Calculated properties

* hydroxyl-covered anatase TiO₂(001) with a terminal OH density of 4.7 × 10¹⁴ cm⁻², O atom (bonded to Mo) of intact adsorbed MoO2Cl2, adsorbate coverage of 0.78 per nm²: PBEsol ΔSCF on r2SCAN+rVV10 geometries (remark: not checked against measurements; the real surface's full reconstruction is left out) O 1s binding energy minus that of O bonded to Mo in gaseous MoO₂Cl₂ -1.36 eV
* bare monoclinic ZrO2(-111), O atom (bonded to H and C, and to Zr of the surface; donating an H bond to O) of intact adsorbed CF3COOH, coverage 0.75 per nm²: HSE06 ΔSCF on r2SCAN+rVV10 geometries (remark: not checked against measurements; at best metastable, as a reacted form is lower; a bond of the surface opens) BE(O 1s) − BE(O 1s of O bonded to H and C in gaseous CF₃COOH) -3.41 eV
* amorphous ZrO₂/amorphous SiO₂ heterostructure, O atom (bonded to 2 Zr at 1.90 to 2.00 Å with an angle of 120°; 2.4 Å from the defect's centre; 0.2 Å into the amorphous SiO2 from the interface) at interstitial H (charge -1; 2.5 Å into the amorphous SiO2 from the interface) in a stack: PBEsol ΔSCF on HSE06 geometries (remark: atoms' shifts narrowly missed their lab check; one small model of the interface) ΔBE (O 1s, same atom, with defect minus without) -1.62 eV, ΔE_B^initial(O 1s) vs. the same atom without the defect -0.99 eV, final-state contribution to the O 1s core-level shift relative to the same atom without the defect -0.63 eV
* Si₄O₅N₂-covered Si(001), O atom (bonded to 2 Si at 1.62 to 1.64 Å with an angle of 136°; 2.7 Å from the defect's centre; 0.1 Å into the Si from the interface) at interstitial O (charge 0; 0.5 Å into the Si from the interface) in a stack: HSE06 ΔSCF (remark: atoms' shifts narrowly missed their lab check; one small model of the interface; includes this model's interface dipole) core-level shift (CLS) of O 1s from its mean binding energy inside the pristine (defect-free) amorphous Si₄O₅N₂ -0.84 eV
* cubic In₂O₃, pair made of Al substituting for In and Zn substituting for In, charge -1, on the In site with 6 O at 2.18 Å and the In site with 6 O at 2.13 to 2.23 Å, atom: O with 1 Al at 1.92 Å, 2 In at 2.12 to 2.19 Å and 1 Zn at 2.35 Å, 1.9 Å from the defect: HSE06 ΔSCF on r2SCAN geometries (remark: such values missed their lab check) O 1s BE shift vs. pristine crystal -0.89 eV
* amorphous In-Ga-Zn oxide (In:Ga:Zn = 4:1:1), O atom (neighbours Ga at 1.83 Å (which has 4 O), In at 2.08 Å (6 O), In at 2.12 Å (5 O); 2.74 Å from the defect) at interstitial H (charge -1; as H on metal; nearest metals Zn at 1.6 Å, In at 2.4 Å, Ga at 2.9 Å, In at 3.0 Å and In at 3.0 Å): HSE06 ΔSCF on r2SCAN geometries (remark: not checked against measurements; a learned potential made the glass; usually not the lowest form at this charge; without the cell's charged background, about 0.2 eV higher per unit of positive charge) O 1s BE shift vs. mean O BE of the defect-free film -0.16 eV
* hexagonal La2O3 in P-3m1, Hf on La's site next to Hf on La's site, charge 0, on the O site with 4 La at 2.37 to 2.45 Å, atom: O with 2 Hf at 2.10 to 2.13 Å and 2 La at 2.48 to 2.49 Å, 2.1 Å from the defect: HSE06 ΔSCF on r2SCAN geometries (remark: such values missed their lab check) oxygen 1s core-electron binding energy minus its value at the same site in the defect-free lattice 0.39 eV, O 1s core-level binding energy shift relative to the average over O sites in the perfect crystal 0.53 eV
* amorphous InZnO_x (In/Zn = 1/1), O atom (neighbours In at 2.03 Å (which has 5 O), In at 2.07 Å (6 O), In at 2.14 Å (6 O); 3.11 Å from the defect) at an O vacancy with one H 4.2 Å away (charge +1; as H on metal; the missing O was bonded to 3 In and 1 Zn; the metals nearest to the vacant site are In at 2.0 Å, In at 2.3 Å, In at 2.5 Å, Zn at 2.6 Å and Zn at 2.6 Å): LAK ΔSCF on r2SCAN geometries (remark: not checked against measurements; a learned potential made the glass; without the cell's charged background, about 0.2 eV higher per unit of positive charge) O 1s BE shift vs. mean O BE of the defect-free film -0.29 eV
* ZnO, pair made of Al substituting for Zn and Cu substituting for Zn, charge 0, atom: O with 1 Al at 1.80 Å and 3 Zn at 2.02 to 2.03 Å, 1.8 Å from the defect: r2SCAN ΔSCF (remark: such values missed their lab check) O 1s BE shift vs. pristine crystal 0.64 eV, O 1s initial-state CLS vs. defect-free bulk 0.37 eV, ΔE_B(O 1s) due to final-state effects (vs. the pristine host) 0.27 eV
* amorphous In-Ga oxide (In:Ga = 1:2), O atom (neighbours Ga at 1.88 Å (which has 5 O), In at 2.11 Å (6 O), In at 2.14 Å (6 O), In at 2.43 Å (6 O)), defect-free, quenched sample 4: r2SCAN ΔSCF (remark: not checked against measurements; a learned potential made the glass) O 1s BE shift vs. mean O BE of the defect-free film -0.04 eV
* amorphous Al₂O₃/amorphous InGa₃Zn₂O₈ heterostructure, O atom (bonded to 1 O at 1.45 Å, 1 Ga at 1.97 Å and 1 In at 2.23 Å; 3.3 Å from the defect's centre; 3.2 Å into the amorphous InGa3Zn2O8 from the interface) at a Ga vacancy with added H (charge 0; 1.5 Å into the amorphous InGa3Zn2O8 from the interface) in a stack: r2SCAN ΔSCF on HSE06 geometries (remark: atoms' shifts narrowly missed their lab check; one small model of the interface; includes a wider rearrangement of the stack; atoms move off their sites; a final state kept from drawing electrons into an empty level) ΔBE (O 1s, same atom, with defect minus without) 2.12 eV
* a-InGaZnO (In:Ga:Zn = 1:2:1), O atom (neighbours Ga at 1.88 Å (which has 4 O), Zn at 2.00 Å (4 O), Zn at 2.06 Å (4 O), In at 2.37 Å (7 O)), non-defective cell, melt-quench realization 5: LAK ΔSCF on r2SCAN geometries (remark: not checked against measurements; a learned potential made the glass) O 1s BE shift vs. mean O BE of the defect-free film -0.30 eV